Computed values

H-passivated Si(100)-2×1 surface made up of H–Si–Si–H dimers, band of the Si-Si stretch of Si bonded to three C and Si (mixed with the motion of the slab's own bonds; one mode per cell) at the reacting site after the step Si-H* + SiMe3(NMe2) → Si-SiMe3* + HNMe2, computational cell 1.2 nm² in area | GGA-PBEsol (remark: not checked against measurements; the product may have lower forms; less sure, as it couples to atoms that were held) | IIR per cell (E ⊥ surface) 0.1 km/mol
hydroxylated (101) face of α-cristobalite SiO₂ with 4.9 OH nm⁻² present as single silanols, band of the symmetric C-H stretch of CH3 bonded to O (2 modes per cell) at the reacting site after the step O-H* + SiPh(OMe)3 → O-SiPh(OMe)2* + MeOH, computational cell 1.6 nm² in area | r²SCAN+rVV10 (remark: not checked against measurements; the product may have lower forms) | IIR per cell (E ⊥ surface) 27 km/mol